Calculations on a slab model of the (10-10) surface of Mg2Eu (ca. 11 Å thick, outermost europium exchanged for calcium) with hybrid DFT (HSE06) yield an average DOS within approximately ±0.2 eV of the Fermi level of 0.654 states/eV per atom, a near-E_F spin polarization of 6.51 % and a maximum spin magnetic moment on a single atom of 7.146 μB.
With PET-OMat-S (machine-learned potential), we obtain for P replacing As (site 2 of 3) in InAl5N3As3 (Cm, No. 8) (1 out of 9) a substitution energy E_sub of -0.50 eV.
Calculations on a slab model of the (0001) surface of Ag3Ga2 (thickness ≈ 11 Å) with hybrid DFT (HSE06) yield a vacuum work function of 3.94 eV.
With HLE16, we obtain for a neutral Mg vacancy in RbMgBO3 (P213) (24-atom cell) a net spin magnetic moment per cell of 2 μB and a maximum spin magnetic moment on a single atom of 0.357 μB.
With HSEsol, we obtain for the MgCrO3(10-11) surface (R-3, No. 148) (8.2 Å thick film) a maximum spin magnetic moment on a single atom of 2.449 μB.
Calculations on a neutral Pt vacancy defect (site 4 of 5) in Y3Pt12Ga (P4/mmm, No. 123) (32-atom supercell, elemental reference states) with DFT (r2SCAN) yield a formation energy E_f of 1.39 eV.
With DFT (PBEsol), we obtain for Sc3AgAu2Al3 (P31c) an average volume per atom of 18.1 A^3/atom.
Calculations on SrLaTi2O6 (I-42m, No. 121) with PBEsol+DMFT yield a largest local d moment surviving at long times in the paramagnet of 0.194 μB and a max. instantaneous d moment of 1.263 μB.
Calculations on As replacing S (next to 3 Re) in TaRe3S4Te4 (R3m, No. 160) (1 out of 16) with mBEEF yield a substitution energy E_sub of 0.85 eV.
Calculations on AlInV2O8 (C2/m, No. 12) with DFT (r2SCAN) yield an average volume per atom of 12.1 A^3/atom.
With DFT (PBEsol), we obtain for the In5P2As2Sb(0 1 0) surface (Cm, No. 8) (8.6 Å thick film) a conduction band minimum below the vacuum level of 3.96 eV.
With optB88-vdW, we obtain for Cl substituting for Se (next to 3 W) in TaWS2Se2 (R3m) (1 in 8) (remark: doubtful: it includes the strain energy of another functional's geometry) a substitution energy E_sub of 0.33 eV.
With vdW-DF-cx, we obtain for the MgZnSe2(1 0 0) surface (Pmn2_1, No. 31) (6.1 Å thick film) an E_surf of 0.63 J m-2.
Calculations on a neutral Sn-on-Pt antisite in Hf6PtSn (Pm-3, No. 200) (32 atoms/cell) with DFT (r2SCAN) yield an average outward relaxation of the first-neighbor shell around the defect of 0.090 Å and a greatest distance moved by any host atom of 0.095 Å.
Calculations on a two-dimensional crystal of YPSe4 with hybrid DFT (HSE06) yield an ionization potential of 6.65 eV.
With HISS, we obtain for the (110) surface of Pd8Cu (I4/mmm) (5.8 Å film) a vacuum work function of 5.10 eV.
Calculations on CoI3 (C2/m, No. 12) with r²SCAN+rVV10 (remark: doubtful) yield an average electron effective mass of 1.24 m₀.
With DFT (PBEsol), we obtain for Ge5Si2C (Cmm2) an average DOS within approximately ±0.4 eV of the Fermi level of 0.134 states/eV per atom.
Calculations on a slab model of the (110) surface of CrIr4 (approximately 8 Å thick, {210} in cubic notation, with cobalt replacing the outermost iridium) with PBEsol+SOC yield an average DOS within approximately ±0.2 eV of the Fermi level of 1.392 states/eV per atom, a maximum spin magnetic moment on a single atom of 1.568 μB and a maximum magnitude of the site-projected orbital moment of 0.112 μB.
Calculations on a neutral Co-on-Ag antisite (next to 2 Co and 6 Sn) in CoAg2CuSn4 (P2/m, No. 10) (32-atom supercell, elemental reference states) with DFT (LDA) (remark: doubtful: it includes the strain energy of another functional's geometry) yield a formation energy E_f of 0.50 eV.
Calculations on the SrLaGe4(1 0 0) surface (I-4m2, No. 119) (6.7 Å thick film) with DFT (r2SCAN) (remark: doubtful: it includes the strain energy of another functional's geometry) yield an E_surf of 0.84 J m-2.
Calculations on Zr replacing Fe (site 2 of 2) in beta-FeSi2 (1 out of 16) with DD-RSH-CAM yield a computed widest DOS gap near the Fermi level E_F of 0.966 eV and a computed energy separation between the highest filled and lowest empty states of 0.966 eV. When undoped FeSi2 (Cmce) is measured, the band gap is 0.87 eV (direct, optical absorption).
With DFT (r2SCAN), we obtain for a neutral W vacancy defect (site 3 of 3) in W2MoN3 (P1, No. 1) (36-atom supercell, elemental reference states) a formation energy E_f of -2.18 eV.
With hybrid DFT (HSE06), we obtain for Br replacing Se in Y5NiSe4 (I4/m, No. 87) (1 out of 12) an average DOS within approximately ±0.4 eV of the Fermi level of 0.422 states/eV per atom.